* C at the Σ11 (113)[1-10] symmetric tilt grain boundary in fcc Rh, interstitial impurity, 1.19 impurity atoms per nm²: DFT (r2SCAN) shortest C–Rh interatomic distance 2.06 angstrom, Q_Bader of solute C -0.60 e, expansion normal to the boundary relative to the clean boundary 0.05 angstrom